DFT results

compound; symmetry; functional; remark; ΔHf [eV per atom]
Fe3Sn; Fm-3m, #225; PBEsol; -; 0.0
ZrTiNb2Ni4Si8; I4mm; SevenNet-l3i5 (machine-learned potential); -; -0.7
Ba2Y2SbAs; Cmcm, #63; r2SCAN; -; -1.0
CsRbCd2P2; P-3m1, #164; mBEEF; doubtful: it includes the strain energy of another functional's geometry; -0.4
Nb2CrRu3; R-3m, #166; PET-OMat-S (machine-learned potential); -; -0.1
Mg2LaPt2; I4/mmm, #139; r2SCAN+SOC; doubtful: it includes the strain energy of another functional's geometry; -0.9
SnGe3S2Se2; R3m, #160; r2SCAN; doubtful: it includes the strain energy of another functional's geometry; -0.2
ErAgTe2; P-421m, #113; PET-OMat-S (machine-learned potential); -; -0.9